crystal  symmetry  system  theory  density of states within about 0.4 eV of the Fermi level [states/eV per atom]
monoclinic GaAs5  Cc, monoclinic  at p = 8 GPa  r2SCAN+D3(BJ)  0.269
monoclinic CoNiAlSi2  P2_1/m, monoclinic  -  HSE12s  0.176
orthorhombic TaTiIr10  Pmmm, orthorhombic  (001)-plane biaxial strain: +1%  MS-B86bl  0.759
Ru2Rh4Ni5  P-1  -  DFT (LDA)  1.478